Simulation summary

Formula, Symmetry, System, expt., Theory, Result
monoclinic ordered Hf0.5Ti0.5O2, "Pc, #7", "ε_[001] = +1.5%, uniaxial", unstrained Hf0.5Ti0.5O2 (Pbcn): density = 7.21 g/cm³, r²SCAN, lattice constant a 4.811 Å; lattice constant b 5.312 Å; lattice constant c 5.070 Å; density 7.469 g/cm³; mean distance to the nearest neighbour 1.926 Å; shortest distance from Hf to its first shell of neighbours 2.046 Å
monoclinic Au3CuSn4, "P2/m, #10", "ε_[001] = -1%, uniaxial", -, r²SCAN, lattice constant a 5.471 Å; lattice constant b 4.359 Å; lattice constant c 7.344 Å; density 10.71 g/cm³; mean distance to the nearest neighbour 2.745 Å; shortest distance from Sn to its first shell of neighbours 2.753 Å
tetragonal MnCoPt, "I4mm, #107", -, -, PBEsol, lattice constant a 2.922 Å; lattice constant c 8.851 Å; density 13.58 g/cm³; mean distance to the nearest neighbour 2.467 Å; shortest distance from Pt to its first shell of neighbours 2.595 Å; longest distance from Pt to its first shell of neighbours 2.922 Å
C15 ZrZn2, Fd-3m, -, "a = 7.396 Å (MgCu2 (C15) type, at 35 at.% Zr), density = 7.16 g/cm³ (cubic)", PBEsol, lattice constant a 7.286 Å; density 7.624 g/cm³; mean distance to the nearest neighbour 2.724 Å; shortest distance from Zr to its first shell of neighbours 3.021 Å; longest distance from Zr to its first shell of neighbours 3.155 Å
hexagonal GaVTe4, "P-6m2, #187", -, -, PBE+D3(BJ), lattice constant a 3.683 Å; lattice constant c 12.73 Å; density 7.006 g/cm³; mean distance to the nearest neighbour 2.757 Å
orthorhombic Li5EuIn, "Pnma, #62", -, -, PBE+U, lattice constant a 9.519 Å; lattice constant b 5.677 Å; lattice constant c 11.69 Å
SnSi3O8, C2, +1% biaxial strain in the (001) plane, -, PBE, lattice constant a 7.407 Å; lattice constant b 7.376 Å; lattice constant c 7.335 Å; density 2.743 g/cm³; mean distance to the nearest neighbour 1.656 Å; shortest distance from Si to its first shell of neighbours 1.623 Å
orthorhombic HfSnO4, "Cmmm, #65", "ε_[100] = +3%, uniaxial", -, PBE, lattice constant a 7.052 Å; lattice constant b 6.913 Å; lattice constant c 3.191 Å; density 7.711 g/cm³; mean distance to the nearest neighbour 2.092 Å; shortest distance from Sn to its first shell of neighbours 2.088 Å